4H-silicon carbide, Mg(Si)-B(Si), 4H polytype, charge +1, spin 1, on the quasi-cubic site of Si and the quasi-cubic site of Si, about C1 symmetry, nucleus: C with 3 Si at 1.85 to 1.87 Å and 1 Mg at 2.21 Å, 3.36 Å from the atom with the most spin; PBEsol on HSE06 geometries; ¹³C Fermi contact term a 14.0 MHz; b(¹³C) (where A∥ = a + 2b) 11.9 MHz; net unpaired spin inside the atomic Voronoi polyhedron 0.270 electrons